Calculations on the point defect Nb$_\text{i}$ in diamond cubic Si [Fd$\bar{3}$m] (q = +1, S = 1, approx. C3v) with DD-PBE0 on HSE06 geometries (remark: sensitive to the k-mesh) yield a total spin-up minus spin-down population of the Nb atoms of 0.69 electrons and a total spin-up minus spin-down population of the Si atoms of 1.31 electrons.
Calculations on a single gas-phase pair of neutral Mn and Pt atoms (zero of energy at infinitely separated atoms, lowest electronic state obtained) with scalar-relativistic PBE0 (remark: not checked against measurements) yield a V(r = 0.3 Å) of 10693.2 eV, a V(r = 0.35 Å) of 7094.0 eV, a V(r = 0.4 Å) of 4810.6 eV, a V(r = 0.45 Å) of 3368.4 eV, a V(r = 0.5 Å) of 2425.7 eV and a V(r = 0.6 Å) of 1318.0 eV.
Calculations on the aqueous reaction H2O2 + Ti(OH)3(OHf(OH)3) → Hf(OH)3(OOH) + Ti(OH)4 (undissociated molecules at 1 mol/L in pure water, no explicit solvent) with ωB97M-V/C-PCM//B3LYP-D4 (remark: checked against only a few measurements) yield a free-energy change ΔG from reactants to products at 25 °C of 5.2 kJ/mol.
Calculations on a ferroelectric Pca2_1 Hf$_{0.5}$Zr$_{0.5}$O$_{2}$(001) film sandwiched between Mo(110) electrodes under short-circuit conditions (8 cation planes thick, ordered alloy, bcc Mo strained to fit the film, abrupt single-domain model, polarization counted from cubic fluorite, polarized from bottom to top, with one O vacancy between cation planes 3 and 4 from the bottom, on a site that is fourfold in the bulk, one per 79 Å², neutral cell) with r2SCAN+rVV10 (remark: not checked against measurements) yield a vacancy formation energy E$_{f}$ (O$_{2}$ reference at 0 K, no correction) of 6.57 eV, a number of electrons accepted from the defect by the atoms of the bottom electrode itself, from Bader charge analysis of -0.01 and a Bader electron transfer ΔN (defect → top-electrode atoms) of 0.01.
With HSE06 ΔSCF on r2SCAN+rVV10 geometries, we obtain for a surface Si atom (bonded to O and 2 C, and to C of the adsorbate; 1.4 Å below the adsorbate-free surface's top heavy atom) beside reacted 3-hexyne (turned into C7H13 (with CH3 from the slab, on Si)) on α-cristobalite SiO2(101) with 2.4 OSiMe3 and 2.4 OH per nm² (coverage 0.61 per nm²) (remark: its lab check passed, but had no case like this; one of several forms of this termination; other products may be lower) a Si 2p3/2 core-level binding energy (CLBE, from the surface's pre-adsorption vacuum level, aligned to one measured peak) of 105.45 eV and an E$_{B}$(Si 2p3/2) − E$_{B}$(substrate Si 2p3/2) of -2.42 eV.
With r2SCAN+rVV10, we obtain for Pb substitutional at the Sn site of freestanding single-layer 1T-SnS$_{2}$ a q at E$_{F}$ = E$_{VBM}$ + E$_{g}$/2 of 0.00 e.
Calculations on a Ga atom (bonded to 4 O at 1.82 to 1.88 Å) in a-InGaZnO (In:Ga:Zn = 3:2:1) (pristine structure from quench run 1) with HSE06 on r2SCAN geometries (remark: such values missed their lab check; a learned potential made the glass) yield a C_Q(⁷¹Ga) of -19.8 MHz.
With RPBE//r2SCAN+rVV10, we obtain for the etch step (*N)2(*NH)SiF + HF(g) + H2O(g) → (*N)(*NH)SiF2 + *NH + H2O(g) (HF breaking the Si-N back bond (to *N), with H2O as the proton's relay) on amorphous Si$_{3}$N$_{4}$ with NH$_{2}$ and NH surface densities of 4.3 and 4.3 nm⁻² (1.16 nm² slab cell, reaction at the Si with starting bonds of 1.61 Å to F and 1.70, 1.78 and 1.82 Å to N, of which the 1.78 Å one is cleaved) (remark: r2SCAN+rVV10 missed its lab check on barriers; a lower path may exist; its edge-sharing tetrahedra may be unusually reactive; one patch of a glass that a learned potential made; one site of one small amorphous model; the surface is metastable, as it has a lower form) a barrier height ΔE‡ above the adsorbed pre-reaction complex of 1.82 eV, a saddle-point energy relative to the separated-reactant asymptote of 1.14 eV and a reverse barrier height measured from the adsorbed product state of 1.95 eV.
Calculations on an O atom (of a hydroxyl; neighbours Ga at 1.88 Å (which has 4 O), Zn at 2.09 Å (4 O), Zn at 2.39 Å (4 O); H at 0.974 Å; 0.97 Å from the defect) at interstitial H (charge +1; as a hydroxyl; nearest metals Zn at 2.6 Å, Ga at 2.6 Å, Zn at 2.7 Å, In at 2.8 Å and In at 3.2 Å) in a-InGaZnO$_{4}$ model prepared by cooling at 3 K/ps with r2SCAN ΔSCF (remark: a learned potential made the glass; includes a lasting rearrangement of the glass; without the cell's charged background, about 0.2 eV higher per unit of positive charge) yield an O 1s core-level binding energy shift relative to the O average in the defect-free film of 1.59 eV.
Calculations on W substituting for Al at the Σ5 (310)[001] symmetric tilt grain boundary in RuAl with the CsCl structure (solute swapped for an Al atom 2.6 Å from the plane of the boundary, one per 0.84 nm² of boundary area) with r2SCAN meta-GGA (remark: not checked against measurements) yield an E$_{seg}$ vs. substitutional solute in bulk RuAl (E$_{seg}$ < 0: segregation favored) of 0.63 eV.
Calculations on the reaction SiI2N(C(CH3)(NCH3))(CH3)* → SiIN(C(CH3)(NCH3))(CH3)* + I* on Ru/Si-terminated CsCl-type RuSi(110) with harmonic transition-state theory on optB88-vdW//rev-vdW-DF2 (remark: the same calculation in rev-vdW-DF2 missed its lab check on barriers; the saddle has no imaginary mode on a rigid slab) yield a log10(k$_{1}$/s⁻¹), forward step, T = 200 °C of 9.0, a log10(k$_{1}$/s⁻¹), forward step, T = 300 °C of 9.6, a log10(k$_{1}$/s⁻¹), forward step, T = 400 °C of 10.1 and a log10 of the reverse rate constant in s⁻¹ at 300 °C, per site at unit coverages of 6.7.
With LAK on r2SCAN geometries, we obtain for a Ga atom (bonded to 4 O; 3.63 Å from the defect) at interstitial H (charge -1; as a hydroxyl; nearest metals Ga at 2.4 Å, Zn at 2.6 Å, In at 3.0 Å, Ga at 3.1 Å and Zn at 3.3 Å) in a-InGaZnO (In:Ga:Zn = 1:3:2) (remark: such values missed their lab check; a learned potential made the glass; metals trap two of the electrons, and in HSE06 such forms are almost never as stable as charge +1; includes a lasting rearrangement of the glass) a C_Q(⁷¹Ga) of -19.0 MHz.
With DD-RSH-CAM, we obtain for a germanium atom occupying a dysprosium lattice site in cubic Dy2O3 (lattice site of multiplicity 8 and Wyckoff letter a, bonded to 6 O, bond lengths averaging 2.28 Å) a r$_{min}$(Ge–O), charge state q = +1 of 1.95 angstrom, a Ge off-site displacement, q = +1 of 0.00 angstrom, a r$_{min}$(Ge–O), charge state q = -1 of 1.93 angstrom and a Ge off-site displacement, q = -1 of 0.37 angstrom.
With DFT (PBEsol), we obtain for AlN [P63mc] (wurtzite structure, under a constant hydrostatic tension of 2 GPa, in shear on (0001) along [1-100], other stresses relaxed, stress and strain counted from the hydrostatic state) (remark: not checked against measurements) an ideal shear strength (first maximum of the true stress) of 19.2 GPa and an engineering shear strain γ at the ideal shear strength of 28 %.
Calculations on the reaction Si2H6(g) + Cl* → SiH3* + SiH3Cl(g) (exchange with a surface group; the two bonds swap partners) at a surface Ge atom next to Si on chlorine-passivated silicon (001) surface with 2×1 periodicity (lateral cell area of 2.36 nm²) with rev-vdW-DF2//r2SCAN+rVV10 (remark: not checked against measurements; includes a rearrangement after desorption) yield an energy required to desorb the gaseous product of -0.17 eV.
Calculations on an O atom (bonded to 1 In, 1 Ga and 1 Zn; to 2 In, 1 Ga and 1 Zn without the defect; 3.30 Å from the defect) at interstitial H (charge -1; as a hydroxyl; nearest metals In at 2.6 Å, In at 2.7 Å, In at 2.8 Å, In at 2.8 Å and Zn at 3.1 Å) in a-InGaZnO (In:Ga:Zn = 4:2:3) with r2SCAN meta-GGA (remark: not checked against measurements; a learned potential made the glass; it may ionize in a larger cell; metals trap two of the electrons, and in HSE06 such forms are almost never as stable as charge +1; includes a lasting rearrangement of the glass; without the cell's charged background, about 0.2 eV higher per unit of positive charge; with the core hole its sign may differ) yield an initial-state chemical shift of the O 1s binding energy from its mean in the defect-free film of -0.27 eV and a defect-induced initial-state shift in the O 1s binding energy of the same atom of -0.72 eV.
With DD-PBE0, we obtain for the fluorine-on-oxygen substitutional defect in amorphous indium-gallium-zinc oxide (In:Ga:Zn molar ratio of 2:1:3) (mean of the values at the individual sites) (remark: a learned potential made the glass; not checked against measurements; the sites that gave a value needn't be typical) a reaction energy for filling the oxygen vacancy with ½F$_{2}$ (charge state +2 → +1, Fermi level at the CBM, negative if favorable) of -4.70 eV.
Calculations on the surface dissociation step N$_{2}$(ad) → 2 N(ad) on rhodium(111) with harmonic transition-state theory on optB88-vdW//rev-vdW-DF2 (remark: the same calculation in rev-vdW-DF2 missed its lab check on barriers) yield a log10(k$_{1}$/s⁻¹), forward step, T = 200 °C of -12.0, a log10(k$_{1}$/s⁻¹), forward step, T = 300 °C of -7.9, a log10(k$_{1}$/s⁻¹), forward step, T = 400 °C of -4.9, a log10 of the reverse rate constant in s⁻¹ at 300 °C, per site at unit coverages of -8.2 and a log10 of the reaction probability per incident gas molecule at 300 °C of -18.0.
Calculations on a Ga atom (bonded to 4 O at 1.84 to 1.89 Å) in a-InGaZnO (In:Ga:Zn = 2:2:1) (pristine structure from quench run 8) with r2SCAN meta-GGA (remark: such values missed their lab check; a learned potential made the glass; the sign means little, as η is near 1) yield a C_Q(⁷¹Ga) of 15.9 MHz and a quadrupolar asymmetry parameter η$_{Q}$ of 0.92.
Calculations on S adatom on clean Cu(111) (areal density of adsorbates: 1.14 nm⁻²) with r2SCAN+rVV10 (remark: this method missed its lab check) yield a binding energy to the surface (negative if bound) of -4.73 eV.
Calculations on the gas-phase dissociative ionization e⁻ + BH3(PMe3) → BH3⁺ + PMe3 + 2 e⁻ with ωB97M-V//ωB97X-D3(BJ) (remark: not checked against measurements) yield a minimum energy thermochemically required for the reaction at 0 K of 13.50 eV.
With binary-encounter-Bethe (BEB) theory on Hartree-Fock orbitals with an ωB97M-V threshold, we obtain for gaseous Ni(CO)2(PF3) (name: dicarbonyl(trifluorophosphine)nickel) (remark: not checked against measurements; its ionization threshold is unsure; Hartree-Fock's electronic state may differ from DFT's) a Maxwellian EII rate coefficient at kT_e = 2 eV of 1.7e-16 m³/s, a Maxwellian EII rate coefficient at kT_e = 3 eV of 1.3e-15 m³/s, a Maxwellian EII rate coefficient at kT_e = 5 eV of 8.9e-15 m³/s and a Maxwellian EII rate coefficient at kT_e = 10 eV of 5.7e-14 m³/s.
Calculations on perovskite-type SrTiO$_{3}$ ((110) film clamped to the lattice of SrIrO3, space group Cc, pseudocubic axes a ≤ b, single domain at 0 K and fixed strain) with DFT-LDA (remark: the same calculation in r2SCAN+rVV10 missed its lab check; a very soft mode makes the permittivity uncertain normal to the film; the cell is polar, so this may be a frozen ferroelectric's response; omits the quantum motion that keeps real SrTiO3 non-polar) yield a Tr(ε$_{static}$)/3 of 520, a static dielectric constant perpendicular to the film of 424, a total (electronic + ionic) dielectric constant along a of 630, a static dielectric constant along b of 630 and a c-axis static κ of 306.
Calculations on the reaction cyclo[CCCHCHCH]* → CHCHCCCH* on Co/Si-terminated CoSi(100) precovered with 16.2 Si per nm² (1.17 nm² cell) with harmonic transition-state theory on r2SCAN+rVV10//rev-vdW-DF2 (remark: the same calculation in rev-vdW-DF2 missed its lab check on clean surfaces' barriers; the surface itself rearranges; the layer rearranges into a lower form than its reference; an adsorbed state may be short-lived; the barrier may be far too high, as the path may not begin at the reactant's lowest pose; the layer is metastable; the slab's lower magnetic state isn't used) yield a log10 k$_{r}$ (s⁻¹) for the reverse reaction at 300 °C of -2.0.